* MoO(OH)* → MoO2* + H* on the Si-terminated tetragonal MoSi2(112) surface: harmonic transition-state theory on rev-vdW-DF2 (remark: this method missed its lab check on barriers) log10 of the rate constant of the forward reaction in s⁻¹ at 200 °C 4.3, log10 of the rate constant of the forward reaction in s⁻¹ at 300 °C 5.7, log10 of the rate constant of the forward reaction in s⁻¹ at 400 °C 6.7, common logarithm of the rate constant of the back reaction in s⁻¹ per site, at 300 °C and unit coverages 0.0
* RuF* dissociation to Ru* and F* on the Ru(0001) surface: harmonic transition-state theory on RPBE//rev-vdW-DF2 log10 of the rate constant of the forward reaction in s⁻¹ at 200 °C -0.8, log10 of the rate constant of the forward reaction in s⁻¹ at 300 °C 1.6, log10 of the rate constant of the forward reaction in s⁻¹ at 400 °C 3.2, common logarithm of the rate constant of the back reaction in s⁻¹ per site, at 300 °C and unit coverages 9.7